VTi2Zr3C6 in No. 12; DFT (PBE); lattice parameter along the a axis: 5.518 angstrom; lattice parameter b: 9.561 angstrom; c lattice constant: 5.496 angstrom; mass per unit volume: 5.986 g/cm3; average nearest-neighbor distance: 2.210 angstrom; conventional unit cell angle β: 109.6 deg